Calculated properties

Compound	Symmetry	Method	Result
SrIr2Ga2	Fddd, orthorhombic	r²SCAN	shortest Ir–Ga distance 2.42 Å; shortest Sr–Ir distance 3.30 Å
RbTe6	C2/c	r2SCAN+rVV10	nearest-neighbour Te–Te distance 2.79 Å; shortest Rb–Te distance 3.69 Å
Pd3Au2Al2	C2/m, monoclinic	r²SCAN	shortest Pd–Al distance 2.57 Å; shortest Au–Al distance 2.61 Å
Na2Y2NpS6	C2/m, monoclinic	r2SCAN+rVV10	shortest Np–S distance 2.68 Å; shortest Y–S distance 2.73 Å; shortest Na–S distance 2.89 Å
Ca2YCu2Al7	R-3m	r²SCAN	shortest Cu–Al distance 2.51 Å; nearest-neighbour Al–Al distance 2.72 Å; shortest Y–Cu distance 3.18 Å; shortest Ca–Al distance 3.23 Å
Zr2MoCu	Fm-3m, cubic	r²SCAN	shortest Zr–Cu distance 2.86 Å; shortest Zr–Mo distance 2.86 Å
Sr6Te3SeS2	C2/m, monoclinic	r2SCAN+rVV10	shortest Sr–S distance 3.08 Å; shortest Sr–Se distance 3.14 Å; shortest Sr–Te distance 3.25 Å
K3La2CeTe6	C2/m, monoclinic	r2SCAN+rVV10	shortest Ce–Te distance 3.21 Å; shortest La–Te distance 3.24 Å; shortest K–Te distance 3.51 Å
CrRu3	P63/mmc, hexagonal	r²SCAN	shortest Cr–Ru distance 2.63 Å
MnInCrO4	Imma, orthorhombic	r2SCAN+U	shortest Cr–O distance 2.01 Å; shortest Mn–O distance 2.04 Å; shortest In–O distance 2.15 Å
TiBiSb	Ima2	r²SCAN	nearest-neighbour Ti–Ti distance 2.93 Å; shortest Ti–Sb distance 2.96 Å; shortest Ti–Bi distance 2.99 Å
InSnVCl6	P312, trigonal	r2SCAN+U+rVV10	shortest V–Cl distance 2.41 Å; shortest Sn–Cl distance 2.80 Å; shortest In–Cl distance 3.10 Å
Sr12Au6Al	Im-3, cubic	r²SCAN	nearest-neighbour Au–Au distance 2.83 Å; shortest Sr–Au distance 3.09 Å; shortest Sr–Al distance 3.89 Å
Mn2CoRu	P4/mmm, tetragonal	r²SCAN	shortest Mn–Co distance 2.48 Å; shortest Mn–Ru distance 2.59 Å
LaPd6Si4	P-6m2	r²SCAN	shortest Pd–Si distance 2.45 Å; shortest La–Pd distance 3.16 Å
K3La2NdTe6	C2/m, monoclinic	r2SCAN+rVV10	shortest Nd–Te distance 3.19 Å; shortest La–Te distance 3.23 Å; shortest K–Te distance 3.50 Å
NaNpTaO6	P-31c, trigonal	r²SCAN	shortest Ta–O distance 1.99 Å; shortest Np–O distance 2.07 Å; shortest Na–O distance 2.49 Å
Sr3Ag4Sn2	C2/m, monoclinic	r²SCAN	shortest Ag–Sn distance 2.79 Å; shortest Sr–Ag distance 3.27 Å
gold(I) chloride	I41/amd, tetragonal	r2SCAN+rVV10	shortest Au–Cl distance 2.31 Å
Sr2ScAg3Sn4	P-4m2, tetragonal	r²SCAN	shortest Ag–Sn distance 2.73 Å; shortest Sc–Sn distance 2.89 Å; shortest Sr–Ag distance 3.49 Å
ScNiAl2	Cmcm, orthorhombic	r²SCAN	shortest Ni–Al distance 2.42 Å; shortest Sc–Ni distance 2.62 Å
CsTa2S4	Pnnm, orthorhombic	r2SCAN+rVV10	shortest Ta–S distance 2.45 Å; shortest Cs–S distance 3.39 Å
Na3MgIn3Br8	R-3m, rhombohedral	r2SCAN+rVV10	shortest Mg–Br distance 2.71 Å; shortest Na–Br distance 2.93 Å; shortest In–Br distance 3.27 Å
Sc4Cu3Ag	Pmmm, orthorhombic	r²SCAN	shortest Sc–Cu distance 2.76 Å; shortest Sc–Ag distance 2.85 Å
IrCuZn2	I4/mmm, tetragonal	r²SCAN	shortest Cu–Zn distance 2.60 Å; shortest Ir–Zn distance 2.60 Å
WSi	P4/nmm, tetragonal	r²SCAN	shortest W–Si distance 2.57 Å
VNi6Al	P4/mmm, tetragonal	r²SCAN	nearest-neighbour Ni–Ni distance 2.46 Å; shortest V–Ni distance 2.46 Å; shortest Ni–Al distance 2.49 Å
ScCo3B	Pm-3m, cubic	r²SCAN	shortest Co–B distance 1.92 Å; shortest Sc–Co distance 2.72 Å
Ti4AsSe5	C2/m, monoclinic	r²SCAN	shortest Ti–Se distance 2.51 Å; shortest Ti–As distance 2.53 Å
Nb7Ir6	R-3m	r²SCAN	nearest-neighbour Ir–Ir distance 2.59 Å; nearest-neighbour Nb–Nb distance 2.60 Å; shortest Nb–Ir distance 2.61 Å
C10H12ClF6N4OPPtS	P-1, triclinic	r2SCAN+rVV10	shortest C–H distance 1.08 Å; shortest C–N distance 1.32 Å; shortest O–S distance 1.47 Å; shortest P–F distance 1.60 Å; shortest Pt–N distance 2.04 Å; shortest Pt–Cl distance 2.30 Å
Sc2Mn4Al3C3	C2/c, monoclinic	r²SCAN	shortest Mn–C distance 1.96 Å; shortest Sc–C distance 2.27 Å; nearest-neighbour Al–Al distance 2.61 Å